First-principles data

At the HSE06 level, LuPt2Si (space group Pnma) (structure relaxed with r2SCAN, axes chosen so that a > b > c) shows a resistivity–mean free path product for transport along a, constant-λ approximation of 39.0 ×10⁻¹⁶ Ω m², a b-axis ρ₀λ figure of merit in the constant-mean-free-path approximation of 18.4 ×10⁻¹⁶ Ω m², a ρ₀λ product along c (constant mean free path approximation) of 20.1 ×10⁻¹⁶ Ω m² and a ρ_0λ from the directionally averaged conductivity in the constant-mean-free-path approximation of 23.1 ×10⁻¹⁶ Ω m².